Relaxed structures from a DFT study of CH2OH adsorbed on Mo(321) precovered with 9.0 CO per nm²

They can include metastable forms and reference structures, such as a clean host or a free molecule. Learned potentials proposed many of the starting structures, and made any amorphous part.

A slab (C11H3Mo66O11), relaxed in rev-vdW-DF2 with the first 30 atoms held:
91
Lattice="9.9571 0 0 -1.9914 11.1768 0 0 0 25" pbc="T T F"
Mo 0 0 6
Mo 7.966 1.863 6
Mo 5.974 3.726 6
Mo 3.983 5.588 6
Mo 1.991 7.451 6
Mo 0 9.314 6
Mo 2.987 0.532 6.841
Mo 0.996 2.395 6.841
Mo 8.961 4.258 6.841
Mo 6.97 6.121 6.841
Mo 4.978 7.983 6.841
Mo 2.987 9.846 6.841
Mo 5.974 1.065 7.683
Mo 3.983 2.927 7.683
Mo 1.991 4.79 7.683
Mo 0 6.653 7.683
Mo 7.966 8.516 7.683
Mo 5.974 10.379 7.683
Mo 8.961 1.597 8.525
Mo 6.97 3.46 8.525
Mo 4.978 5.322 8.525
Mo 2.987 7.185 8.525
Mo 0.996 9.048 8.525
Mo -0.996 10.911 8.525
Mo 3.983 0.266 9.366
Mo 1.991 2.129 9.366
Mo 0 3.992 9.366
Mo 7.966 5.854 9.366
Mo 5.974 7.717 9.366
Mo 3.983 9.58 9.366
Mo 6.968 0.788 10.182
Mo 4.993 2.661 10.213
Mo 3.002 4.505 10.182
Mo 0.997 6.374 10.185
Mo -0.997 8.259 10.169
Mo 6.955 10.118 10.206
Mo 4.025 6.902 11.008
Mo 0.009 10.64 11.047
Mo 0.017 1.306 11.058
Mo 8.008 3.185 11.078
Mo 6.022 5.051 11.065
Mo 2.035 8.776 11.072
Mo 1.015 3.706 11.921
Mo -0.972 5.6 11.893
Mo 7.012 7.426 11.883
Mo 5.005 9.305 11.928
Mo 2.973 11.17 11.859
Mo 2.982 1.851 11.956
Mo 6.058 2.243 12.693
Mo 4.098 4.211 12.677
Mo 2.089 6.023 12.668
Mo 0.086 7.916 12.664
Mo 8.01 9.742 12.703
Mo 7.991 0.525 12.758
Mo 2.913 8.391 13.543
Mo 8.957 3.016 13.563
Mo 6.988 4.7 13.607
Mo 0.858 1.067 13.689
Mo 5.057 6.689 13.677
Mo 0.878 10.402 13.663
C 5.389 3.486 14.357
Mo 1.978 3.695 14.44
C 3.446 5.549 14.433
Mo -0.104 5.588 14.366
C 1.315 7.275 14.4
Mo 7.891 7.37 14.415
C -0.639 9.131 14.412
Mo 5.839 9.325 14.421
Mo 3.723 10.807 14.377
C 7.234 11 14.409
Mo 3.93 1.874 14.472
C 0.677 2.203 15.282
C 2.983 0.095 15.434
C 5.923 6.927 15.422
O 5.024 3.199 15.58
C 8.124 3.912 15.556
O 3.02 5.106 15.551
O 0.973 6.89 15.578
O -1.012 8.729 15.568
O 6.951 10.566 15.608
H 7.125 4.343 15.816
C 6.436 0.689 15.945
C 3.277 9.502 15.871
H 8.108 2.924 16.047
O 9.078 4.784 16.238
O 0.922 2.848 16.321
O 3.113 0.818 16.398
O 6.681 7.072 16.375
H -0.186 4.196 16.642
O 3.08 8.888 16.842
O 6.87 1.194 16.891

A slab (C11H3Mo66O11), relaxed in rev-vdW-DF2 with the first 30 atoms held:
91
Lattice="9.9571 0 0 -1.9914 11.1768 0 0 0 25" pbc="T T F"
Mo 0 0 6
Mo 7.966 1.863 6
Mo 5.974 3.726 6
Mo 3.983 5.588 6
Mo 1.991 7.451 6
Mo 0 9.314 6
Mo 2.987 0.532 6.841
Mo 0.996 2.395 6.841
Mo 8.961 4.258 6.841
Mo 6.97 6.121 6.841
Mo 4.978 7.983 6.841
Mo 2.987 9.846 6.841
Mo 5.974 1.065 7.683
Mo 3.983 2.927 7.683
Mo 1.991 4.79 7.683
Mo 0 6.653 7.683
Mo 7.966 8.516 7.683
Mo 5.974 10.379 7.683
Mo 8.961 1.597 8.525
Mo 6.97 3.46 8.525
Mo 4.978 5.322 8.525
Mo 2.987 7.185 8.525
Mo 0.996 9.048 8.525
Mo -0.996 10.911 8.525
Mo 3.983 0.266 9.366
Mo 1.991 2.129 9.366
Mo 0 3.992 9.366
Mo 7.966 5.854 9.366
Mo 5.974 7.717 9.366
Mo 3.983 9.58 9.366
Mo 6.983 0.796 10.208
Mo 4.977 2.653 10.203
Mo 2.986 4.502 10.183
Mo 1.008 6.397 10.192
Mo -0.98 8.249 10.207
Mo 6.968 10.085 10.185
Mo 5.982 5.034 11.015
Mo 4.009 6.925 11.012
Mo 0.025 10.619 11.024
Mo 0.046 1.318 11.079
Mo 7.992 3.188 11.077
Mo 2.019 8.792 11.061
Mo 0.988 3.746 11.859
Mo -0.956 5.569 11.901
Mo 7.005 7.42 11.907
Mo 5.005 9.276 11.894
Mo 2.999 11.168 11.92
Mo 2.997 1.854 11.951
Mo 8.028 0.395 12.683
Mo 6.046 2.329 12.731
Mo 4.058 4.273 12.738
Mo 2.112 6.021 12.682
Mo 0.086 7.904 12.709
Mo 7.988 9.799 12.752
Mo 0.97 1.061 13.497
Mo 5.05 6.69 13.524
Mo 8.902 2.842 13.586
Mo 7.016 4.814 13.632
Mo 2.954 8.463 13.621
Mo 0.96 10.429 13.67
C 7.287 1.571 14.383
Mo 1.787 3.47 14.355
C 5.345 3.653 14.408
C 1.421 7.184 14.402
C -0.712 9.264 14.418
Mo 4.088 11.029 14.382
Mo -0.066 5.516 14.451
Mo 7.876 7.462 14.466
Mo 5.829 9.217 14.466
Mo 3.922 1.985 14.556
C 5.718 7.076 15.319
C 3.114 0.13 15.424
O 7.938 2.107 15.371
C 7.95 4.903 15.365
O 5.099 3.24 15.628
O 0.988 6.862 15.578
O -1.036 8.846 15.6
C 2.864 8.959 15.585
C 0.861 2.403 15.804
C 2.555 4.54 15.912
O 6.408 7.637 16.201
O 8.677 5.065 16.338
O 3.332 0.786 16.423
C 5.406 10.428 16.351
O 6.336 0.259 16.491
H 6.386 10.9 16.538
H 6.768 1.14 16.608
O 0.44 1.815 16.719
O 2.759 8.975 16.745
O 3.006 5.09 16.817
H 5.179 9.641 17.081

A slab (C11H3Mo66O11), relaxed in rev-vdW-DF2 with the first 30 atoms held:
91
Lattice="9.9571 0 0 -1.9914 11.1768 0 0 0 25" pbc="T T F"
Mo 0 0 6
Mo 7.966 1.863 6
Mo 5.974 3.726 6
Mo 3.983 5.588 6
Mo 1.991 7.451 6
Mo 0 9.314 6
Mo 2.987 0.532 6.841
Mo 0.996 2.395 6.841
Mo 8.961 4.258 6.841
Mo 6.97 6.121 6.841
Mo 4.978 7.983 6.841
Mo 2.987 9.846 6.841
Mo 5.974 1.065 7.683
Mo 3.983 2.927 7.683
Mo 1.991 4.79 7.683
Mo 0 6.653 7.683
Mo 7.966 8.516 7.683
Mo 5.974 10.379 7.683
Mo 8.961 1.597 8.525
Mo 6.97 3.46 8.525
Mo 4.978 5.322 8.525
Mo 2.987 7.185 8.525
Mo 0.996 9.048 8.525
Mo -0.996 10.911 8.525
Mo 3.983 0.266 9.366
Mo 1.991 2.129 9.366
Mo 0 3.992 9.366
Mo 7.966 5.854 9.366
Mo 5.974 7.717 9.366
Mo 3.983 9.58 9.366
Mo 6.968 0.784 10.172
Mo 5.003 2.665 10.206
Mo 2.998 4.509 10.187
Mo 0.99 6.386 10.186
Mo -1.002 8.267 10.182
Mo 6.956 10.123 10.2
Mo 0.017 1.304 11.046
Mo 4.027 6.894 11.012
Mo 0.029 10.63 11.038
Mo 8.026 3.172 11.091
Mo 6.033 5.058 11.064
Mo 2.033 8.776 11.074
Mo 2.986 1.842 11.934
Mo 1.027 3.722 11.918
Mo -0.962 5.601 11.899
Mo 7.019 7.439 11.896
Mo 5.005 9.295 11.903
Mo 2.999 11.155 11.857
Mo 6.031 2.283 12.68
Mo 4.069 4.22 12.685
Mo 2.086 6.077 12.682
Mo 0.055 7.944 12.68
Mo 8.001 9.794 12.712
Mo 7.996 0.492 12.855
Mo 8.99 2.949 13.543
Mo 1.016 1.103 13.562
Mo 7.021 4.676 13.639
Mo 2.94 8.456 13.564
Mo 5.071 6.596 13.681
Mo 0.917 10.357 13.703
Mo 4.038 1.762 14.337
Mo -0.038 5.541 14.333
Mo 5.834 9.069 14.308
C 5.348 3.561 14.381
C 1.274 7.433 14.437
C -0.823 9.324 14.445
Mo 3.793 10.906 14.447
Mo 1.953 3.773 14.472
C 3.37 5.596 14.453
Mo 7.884 7.412 14.452
C 8.143 0.037 14.821
C 0.8 2.112 15.237
C 6.046 6.634 15.418
O 4.922 3.212 15.555
C 8.135 3.813 15.565
O 2.967 5.175 15.595
O 0.899 6.98 15.571
O -1.147 8.843 15.6
C 0.884 11.017 15.612
C 3.702 9.315 15.725
O 6.642 10.751 15.847
H 7.151 4.166 15.936
H 8.215 2.79 15.98
C 5.821 0.663 16.236
O -0.833 4.687 16.198
O 1.039 2.76 16.282
O 6.766 6.678 16.405
H -0.149 4.111 16.624
O 2.774 0.081 16.75
O 3.627 8.662 16.703
O 5.943 1.066 17.313

A slab (C11H3Mo66O11), relaxed in rev-vdW-DF2 with the first 30 atoms held:
91
Lattice="9.9571 0 0 -1.9914 11.1768 0 0 0 25" pbc="T T F"
Mo 0 0 6
Mo 7.966 1.863 6
Mo 5.974 3.726 6
Mo 3.983 5.588 6
Mo 1.991 7.451 6
Mo 0 9.314 6
Mo 2.987 0.532 6.841
Mo 0.996 2.395 6.841
Mo 8.961 4.258 6.841
Mo 6.97 6.121 6.841
Mo 4.978 7.983 6.841
Mo 2.987 9.846 6.841
Mo 5.974 1.065 7.683
Mo 3.983 2.927 7.683
Mo 1.991 4.79 7.683
Mo 0 6.653 7.683
Mo 7.966 8.516 7.683
Mo 5.974 10.379 7.683
Mo 8.961 1.597 8.525
Mo 6.97 3.46 8.525
Mo 4.978 5.322 8.525
Mo 2.987 7.185 8.525
Mo 0.996 9.048 8.525
Mo -0.996 10.911 8.525
Mo 3.983 0.266 9.366
Mo 1.991 2.129 9.366
Mo 0 3.992 9.366
Mo 7.966 5.854 9.366
Mo 5.974 7.717 9.366
Mo 3.983 9.58 9.366
Mo 6.955 0.794 10.164
Mo 4.989 2.652 10.202
Mo 2.992 4.51 10.186
Mo 0.997 6.376 10.191
Mo -0.993 8.266 10.188
Mo 6.969 10.108 10.197
Mo 0.022 1.306 11.046
Mo 4.019 6.896 11.012
Mo 8.019 3.198 11.077
Mo 6.025 5.054 11.059
Mo 2.038 8.785 11.076
Mo 0.021 10.644 11.075
Mo 1.019 3.7 11.943
Mo -0.955 5.602 11.903
Mo 7.03 7.41 11.882
Mo 5.008 9.283 11.889
Mo 3.003 11.154 11.903
Mo 2.983 1.838 11.957
Mo 7.948 0.534 12.639
Mo 6.038 2.294 12.696
Mo 4.07 4.195 12.665
Mo 2.105 6.056 12.691
Mo 0.094 7.936 12.685
Mo 7.993 9.77 12.762
Mo 2.942 8.507 13.55
Mo 8.946 2.999 13.559
Mo 7.004 4.69 13.631
Mo 0.798 1.052 13.715
Mo 5.04 6.601 13.663
Mo 0.927 10.394 13.719
Mo 5.879 9.125 14.247
Mo 4.044 1.729 14.311
C 7.042 11.145 14.349
C 5.36 3.539 14.404
C 3.406 5.515 14.434
Mo -0.032 5.565 14.351
C 1.351 7.354 14.422
Mo 7.882 7.383 14.438
C -0.68 9.16 14.43
Mo 1.964 3.713 14.466
Mo 3.937 10.916 14.547
C 0.782 2.136 15.338
C 5.95 6.792 15.417
O 6.31 10.846 15.426
O 4.941 3.214 15.573
C 8.122 3.848 15.568
O 2.997 5.101 15.575
O 0.977 6.936 15.576
O -1.083 8.762 15.593
C 0.766 11.046 15.62
C 3.577 9.326 15.775
H 7.137 4.261 15.885
H 8.134 2.842 16.032
O 9.109 4.717 16.211
C 5.683 0.664 16.335
O 1.003 2.793 16.368
O 6.675 6.85 16.399
H -0.166 4.14 16.642
O 3.4 8.664 16.726
O 2.635 0.062 16.765
O 5.659 1.05 17.422

A slab (C10Mo66O10), relaxed in rev-vdW-DF2 with the first 30 atoms held:
86
Lattice="9.9571 0 0 -1.9914 11.1768 0 0 0 25" pbc="T T F"
Mo 0 0 6
Mo 7.966 1.863 6
Mo 5.974 3.726 6
Mo 3.983 5.588 6
Mo 1.991 7.451 6
Mo 0 9.314 6
Mo 2.987 0.532 6.841
Mo 0.996 2.395 6.841
Mo 8.961 4.258 6.841
Mo 6.97 6.121 6.841
Mo 4.978 7.983 6.841
Mo 2.987 9.846 6.841
Mo 5.974 1.065 7.683
Mo 3.983 2.927 7.683
Mo 1.991 4.79 7.683
Mo 0 6.653 7.683
Mo 7.966 8.516 7.683
Mo 5.974 10.379 7.683
Mo 8.961 1.597 8.525
Mo 6.97 3.46 8.525
Mo 4.978 5.322 8.525
Mo 2.987 7.185 8.525
Mo 0.996 9.048 8.525
Mo -0.996 10.911 8.525
Mo 3.983 0.266 9.366
Mo 1.991 2.129 9.366
Mo 0 3.992 9.366
Mo 7.966 5.854 9.366
Mo 5.974 7.717 9.366
Mo 3.983 9.58 9.366
Mo 6.966 0.791 10.191
Mo 4.994 2.657 10.209
Mo 3.008 4.503 10.191
Mo 1.002 6.37 10.175
Mo -0.99 8.264 10.171
Mo 6.957 10.119 10.208
Mo 4.021 6.906 11.01
Mo 0.024 1.289 11.058
Mo 8.005 3.181 11.077
Mo 6.023 5.049 11.088
Mo 2.04 8.782 11.069
Mo 0.019 10.642 11.056
Mo 1 3.69 11.914
Mo -0.974 5.612 11.867
Mo 7.012 7.44 11.889
Mo 5.018 9.309 11.923
Mo 2.981 11.174 11.858
Mo 2.984 1.84 11.964
Mo 0.08 7.907 12.643
Mo 6.03 2.28 12.731
Mo 4.032 4.216 12.659
Mo 2.055 6.053 12.654
Mo 8.045 9.735 12.711
Mo 7.995 0.514 12.764
Mo 8.971 3.015 13.502
Mo 6.967 4.702 13.551
Mo 2.937 8.397 13.563
Mo 0.875 1.069 13.705
Mo 5.039 6.642 13.689
Mo 0.91 10.354 13.699
Mo -0.116 5.5 14.257
Mo 3.961 1.861 14.443
C 3.403 5.541 14.448
Mo 7.897 7.321 14.432
C -0.64 9.134 14.441
Mo 5.869 9.264 14.38
Mo 3.758 10.851 14.365
C 7.234 10.994 14.414
C 5.509 3.518 14.482
Mo 1.945 3.734 14.461
C 1.376 7.404 14.493
C 0.686 2.166 15.335
C 5.945 6.834 15.429
C 3.082 0.068 15.461
O 0.91 6.883 15.542
O 4.965 3.259 15.61
O 2.966 5.136 15.578
O -1.027 8.706 15.581
O 6.953 10.53 15.593
C 6.615 0.889 15.754
C 3.531 9.548 15.909
O 0.87 2.862 16.321
O 3.186 0.791 16.422
O 6.694 6.995 16.381
O 7.143 1.511 16.57
O 3.438 8.925 16.89
